First-principles data

According to vdW-DF2, a Co dopant on a Cu site (next to 6 Cu, 3 Ni and 3 Pt) in PtNi2Cu4 [R3m] (25% Co-doped) has an electronic DOS in a window of about ±0.4 eV centered on the Fermi energy of 0.878 states/eV per atom, a spin polarisation near the Fermi level of -32.58 %, a net magnetic moment of the simulation cell (spin only) of 2.132 μB and a maximum spin magnetic moment on a single atom of 1.656 μB.
According to rVV10, V2Pt3Se5Te5 [Cm] has an electronic DOS in a window of about ±0.4 eV centered on the Fermi energy of 0.510 states/eV per atom, a spin polarisation near the Fermi level of 37.78 % and a maximum spin magnetic moment on a single atom of 1.158 μB.
According to HSE06, Mg9In2Al [P4/mmm] has an electronic DOS in a window of about ±0.4 eV centered on the Fermi energy of 0.348 states/eV per atom.
According to r2SCAN+SOC, a Bi dopant on a Si site (next to 1 Rh, 1 Si and 7 Y) in Y3RhSi3 [P-1] (1 in every 12 substituted) has an electronic DOS in a window of about ±0.4 eV centered on the Fermi energy of 0.518 states/eV per atom.
According to PBEsol, a neutral Ga monovacancy (6-fold site) in SrZn3Ga9 [P-1] (calculated in a cell of 26 atoms) has an electronic DOS in a window of about ±0.4 eV centered on the Fermi energy of 0.368 states/eV per atom.
At the r2SCAN+rVV10 level, Al substituting for Co in B2 CoGa [Pm-3m] (1 in 16) (remark: doubtful: the cell isn't fully relaxed) shows an electronic DOS in a window of about ±0.4 eV centered on the Fermi energy of 0.390 states/eV per atom, a spin polarisation near the Fermi level of 19.76 %, a net magnetic moment of the simulation cell (spin only) of 6.148 μB and a maximum spin magnetic moment on a single atom of 1.099 μB.
At the r2SCAN level, Ba2MgAu3Zn4 [P-4m2] shows an electronic DOS in a window of about ±0.4 eV centered on the Fermi energy of 0.494 states/eV per atom.
According to HSE06, the neutral N interstitial in MnRhAsO [P4/nmm] (calculated in a cell of 32 atoms) has an electronic DOS in a window of about ±0.4 eV centered on the Fermi energy of 0.141 states/eV per atom, a spin polarisation near the Fermi level of 15.05 %, a net magnetic moment of the simulation cell (spin only) of 2.162 μB and a maximum spin magnetic moment on a single atom of 4.227 μB.
According to HISS, a neutral Ru monovacancy (4-fold site) in Nb3Ru5B2 [P4/mbm] (calculated in a cell of 40 atoms) has an electronic DOS in a window of about ±0.4 eV centered on the Fermi energy of 0.164 states/eV per atom.
According to SCAN+rVV10, a Pt dopant on an Ir site in SrLaIr2Ga2 [P-3m1] (1 in every 8 substituted) has an electronic DOS in a window of about ±0.4 eV centered on the Fermi energy of 0.550 states/eV per atom.
According to PBEsol, a neutral In monovacancy in In4Sn5 [I4/mmm] (calculated in a cell of 27 atoms) has an electronic DOS in a window of about ±0.4 eV centered on the Fermi energy of 0.474 states/eV per atom.
Measurements on MnAl (τ, P4/mmm) find an ordered moment of 1.94 μB (for Mn). According to r2SCAN, MnAl [P4/mmm] has an electronic DOS in a window of about ±0.4 eV centered on the Fermi energy of 0.503 states/eV per atom, a spin polarisation near the Fermi level of -45.06 % and a maximum spin magnetic moment on a single atom of 2.628 μB.
According to rSCAN, Rh8Pt3 [C2/m] has an electronic DOS in a window of about ±0.4 eV centered on the Fermi energy of 1.481 states/eV per atom.
At the PBEsol level, a neutral Sr-on-Ag antisite defect in Ba2SrAg2 [P4/mbm] (calculated in a cell of 30 atoms) shows an electronic DOS in a window of about ±0.4 eV centered on the Fermi energy of 0.879 states/eV per atom.
At the r2SCAN+SOC level, an Al dopant on a Si site (site 1 of 4) in Ge2Si2C [Imm2] (1 in every 20 substituted) shows an electronic DOS in a window of about ±0.4 eV centered on the Fermi energy of 0.099 states/eV per atom.
At the r2SCAN level, a neutral Nb monovacancy (site 5 of 5) in Nb12Al3Sn [Pmmm] (calculated in a cell of 32 atoms) shows an electronic DOS in a window of about ±0.4 eV centered on the Fermi energy of 1.017 states/eV per atom.